{"compound": "bare W(110) versus amorphous Si₃N₄ with 4.3 NH₂ and 4.3 NH per nm²", "system": "initial uptake of bis(tert-butylimido)bis(dimethylamido)molybdenum after the inhibitor butanal (100 Pa; a full layer wherever it stays), precursor at 10 Pa", "method": "transition-state theory on r2SCAN+rVV10 (no better than guessing on published processes)", "remark": "this method missed its lab check on sticking probabilities; first steps on ideal surfaces, not a film's selectivity; one patch of a glass that a learned potential made; the slab has a lower form; this approach missed its lab check on selectivity; uptake on W(110) is rough", "log10 of the uptake rate on W(110) over that on Si3N4 (150 °C)": -39.3, "log10 of the uptake rate on W(110) over that on Si3N4 (250 °C)": -32.1, "log10 of the uptake rate on W(110) over that on Si3N4 (350 °C)": -28.1}